First-principles data

Calculations on F on O's site next to interstitial F in monoclinic ZrO2 [P21/c] (charge -1, spin 1/2, on the O site with 3 Zr at a mean 2.09 Å, about C1 symmetry, nucleus: Zr with 7 O at 2.07 to 2.32 Å, 3.37 Å from the atom with the most spin) with DD-PBE0 on HSE06 geometries (remark: not checked against measurements) yield a quadrupolar coupling constant of ⁹¹Zr of -17.2 MHz. With PBEsol on HSE06 geometries, we obtain for an interstitial H atom complexed with an Y substitutional on Zr (H_i–Y_Zr) in ordered Hf0.5Zr0.5O2 [Pc] (polar orthorhombic phase, Hf and Zr in alternate (001) planes, charge +1, spin 1/2, about C1 symmetry, nucleus: Zr with 7 O at 2.07 to 2.20 Å and 1 H at 2.43 Å, 3.2 Å from the atom with the most spin) (remark: a lower, rearranged state exists) a quadrupolar coupling constant of ⁹¹Zr of 10.7 MHz and a ∫(ρ↑ − ρ↓) dV over the atom's Voronoi cell of -0.004 electrons.